Calculated properties

| crystal | symmetry | method | remark | energy of formation [eV per atom] |
|---|---|---|---|---|
| Ir2BaBP | I4mm, tetragonal | DFT-PBEsol | - | -0.71 |
| CuLiSe | P-6m2, hexagonal | vdW-DF | - | -0.57 |
| YZrPd2 | Amm2 | DFT-r2SCAN | - | -0.78 |
| Sn2CdMgP4 | I-4, tetragonal | DFT-PBEsol | - | -0.20 |
| LaIr2Al2B | P4/mmm | DFT (LDA) | - | -0.66 |
| Nb2WTiC4 | P3m1 | r²SCAN+SOC | - | -0.25 |
| Pd2HfO6 | P-31m, trigonal | r²SCAN+rVV10 | - | -1.58 |
| La2CuSi | Pmm2 | PET-OMat-S (machine-learned potential) | - | -0.38 |
| Al2InScN4 | P2/m, monoclinic | optB88-vdW | doubtful: it includes the strain energy of another functional's geometry | -1.29 |
| AlKTe2 | I-42d, tetragonal | DFT-PBEsol | - | -0.72 |
| ZnMg2O3 | C2/m, monoclinic | BEEF-vdW | - | -2.32 |
| HgMgSiGeP4 | I-4, tetragonal | AM05 | - | -0.25 |
| Ga4TeS3 | P3m1, trigonal | optB88-vdW | - | -0.63 |
| La2CoGaSb | P4/mmm | r²SCAN+rVV10 | - | -0.74 |
| Zn2Sr3P4 | C2/m, monoclinic | DFT-PBEsol | - | -0.89 |
| AlInLi2SeS3 | P1, triclinic | r²SCAN+D4 | doubtful: it includes the strain energy of another functional's geometry | -1.31 |
| Ca3NP | P6_3/mmc, hexagonal | WC | doubtful: it includes the strain energy of another functional's geometry | -1.03 |
| AuZnBa4 | P4/mmm, tetragonal | MACE-MPA-0 (machine-learned potential) | - | -0.25 |
| ScNi2Ge2 | I4/mmm, tetragonal | DFT-PBEsol | - | -0.64 |
| cobalt cyanamide (CoCN2) | P6_3/mmc, hexagonal | AM05 | - | 0.26 |
| Mo2CuNi | Pmm2 | DFT-HSE06 | - | 0.24 |
| Pb4SiGe3 | R3m, rhombohedral | DFT-HSE06 | - | 0.35 |
| AgMoTiHf | P4mm, tetragonal | RPA@r²SCAN | - | -0.05 |
| PbGe2Si2 | R3m, rhombohedral | vdW-DF3-opt1 | doubtful: it includes the strain energy of another functional's geometry | 0.25 |